Simulation summary

Crystal; Symmetry; Case; Functional; Remark; Formation energy [eV]
orthorhombic Si10VW4; Fmmm, #69; neutral Si vacancy (Vac_Si) (next to 5 Si, 1 V and 4 W), 45-atom cell, chemical potentials of the pure elements; HSE06 hybrid DFT; doubtful: it includes the strain energy of another functional's geometry; 3.4
tetragonal Al6PtSr; P4/mmm, #123; neutral Al vacancy (VAl) (5-fold site), 32-atom cell, chemical potentials of the pure elements; r2SCAN meta-GGA; doubtful; 1.4
monoclinic As2BiLa4Sb; P2/m, #10; neutral La vacancy (VLa) (next to 3 As, 2 Bi and 1 Sb), 32-atom cell, chemical potentials of the pure elements; r²SCAN+SOC; doubtful: it includes the strain energy of another functional's geometry; 5.6
Hf6N2O; P-31m; neutral N vacancy, 27-atom cell, from the pure elements; DFT (PBEsol); -; 3.6
Ta2MoSi2C5; P3m1; neutral Ta-on-Mo antisite, 40-atom cell, from the pure elements; DFT (PBEsol); -; -0.9
Ru2CoAgAl4; R-3m; neutral Ru-on-Ag antisite, 32-atom cell, from the pure elements; r2SCAN meta-GGA; -; -2.5
LaFeSi3; I4mm; neutral Fe vacancy, 25-atom cell, from the pure elements; DFT-LDA; doubtful: it includes the strain energy of another functional's geometry; 2.4
rhombohedral Al2PdSc4Zn; R-3m, #166; neutral Zn-on-Sc antisite (ZnSc) (next to 4 Al, 1 Pd and 3 Zn), 32-atom cell, chemical potentials of the pure elements; r2SCAN meta-GGA; -; 0.9
monoclinic F2O9Pb2Ti4; C2/m, #12; neutral F vacancy (VF), 34-atom cell, chemical potentials of the pure elements; HSE06 hybrid DFT; doubtful: it includes the strain energy of another functional's geometry; 5.3
tetragonal Au2Cu2Sn; P4/mbm, #127; neutral Au vacancy (VAu), 30-atom cell, chemical potentials of the pure elements; optB86b-vdW; doubtful: it includes the strain energy of another functional's geometry; 0.9
cubic MoRhZr2; Fm-3m, #225; neutral Mo-on-Rh antisite (MoRh), 32-atom cell, chemical potentials of the pure elements; r2SCAN meta-GGA; -; 2.3
rhombohedral Ga3GeNi4; R3, #146; neutral Ge vacancy (VGe), 32-atom cell, chemical potentials of the pure elements; DFT-LDA; doubtful: it includes the strain energy of another functional's geometry; 2.2
tetragonal Pd5SbTi; P4/mmm, #123; neutral Pd-on-Sb antisite (PdSb), 28-atom cell, chemical potentials of the pure elements; MS1; doubtful: it includes the strain energy of another functional's geometry; 0.8
monoclinic Ga2GeSr2; C2/m, #12; neutral Kr interstitial defect (Kr_i), 30-atom cell, chemical potentials of the pure elements; r2SCAN meta-GGA; -; 3.5
SrZn2GeSi; I4mm; neutral Ge-on-Si antisite, 25-atom cell, from the pure elements; r2SCAN meta-GGA; -; -0.2
cubic Ni4UZn; F-43m, #216; neutral Ni vacancy (VNi), 24-atom cell, chemical potentials of the pure elements; DFT (PBEsol); -; 1.7
tetragonal AgAuIn; I4mm, #107; neutral Ag-on-Au antisite (AgAu), 27-atom cell, chemical potentials of the pure elements; PET-OMAD-S (machine-learned potential); -; 0.2
Ta2NbWRu2; Cmmm; neutral Nb-on-Ru antisite, 24-atom cell, from the pure elements; MACE-MPA-0 (machine-learned potential); -; 0.3
cubic Mo4YZr; F-43m, #216; neutral Mo vacancy (VMo), 24-atom cell, chemical potentials of the pure elements; r2SCAN meta-GGA; -; 3.2
monoclinic Al8Mo2Ti; Cm, #8; neutral Al vacancy (VAl) (site 3 of 8), 33-atom cell, chemical potentials of the pure elements; PET-OMAD-S (machine-learned potential); -; 1.8
orthorhombic Sb2SeSn4Te; Fmm2, #42; neutral Sb vacancy (VSb), 32-atom cell, chemical potentials of the pure elements; DFT (PBEsol); -; 0.8
cubic PdV2; Fd-3m, #227; neutral Pd vacancy (Vac_Pd), 24-atom supercell, V-rich conditions; N12; doubtful: it includes the strain energy of another functional's geometry; 4.0
tetragonal InPt9Ti2; P4/mmm, #123; neutral Pt vacancy (VPt) (site 4 of 4), 24-atom cell, chemical potentials of the pure elements; r2SCAN meta-GGA; -; 1.5
Ta2Ru5Al3; P-1; neutral Al-on-Ta antisite, 30-atom cell, from the pure elements; r2SCAN meta-GGA; -; 0.1
tetragonal HfMgSc2; P4/mmm, #123; neutral Hf-on-Mg antisite (HfMg), 48-atom cell, chemical potentials of the pure elements; optB88-vdW; doubtful: it includes the strain energy of another functional's geometry; 1.1
tetragonal Al5Ta4; I4/mmm, #139; neutral Al vacancy (VAl) (next to 8 Al and 4 Ta), 27-atom supercell, Ta-rich conditions; r2SCAN meta-GGA; -; 1.4
In8P3As2Sb3; Cm; neutral In vacancy (site 8 of 8), 48-atom cell, from the pure elements; DFT (PBEsol); -; 3.0
rhombohedral La8Sb3SnTe4; R-3m, #166; neutral La vacancy (VLa) (next to 3 Sb and 3 Te), 32-atom cell, chemical potentials of the pure elements; MACE-MPA-0 (machine-learned potential); -; 2.8
orthorhombic Mo3S8Ti; Pmm2, #25; neutral O interstitial defect (O_i), 24-atom cell, chemical potentials of the pure elements; rVV10; -; -0.5
orthorhombic Al2As7Ga6Sb; Pmm2, #25; neutral As vacancy (VAs) (site 2 of 4), 32-atom cell, chemical potentials of the pure elements; PET-OMat-S (machine-learned potential); -; 3.2
hexagonal Mg5Ni; P-62m, #189; neutral Mg vacancy (VMg) (next to 10 Mg and 2 Ni), 36-atom supercell, Ni-rich conditions; r2SCAN meta-GGA; -; 0.7
Rb2GeF6; P63mc; neutral Rb interstitial, 36-atom cell, from the pure elements; r2SCAN meta-GGA; -; 1.6